Computed values

* CuZnW2O8 (space group #1): HSE calculated band gap 3.60 eV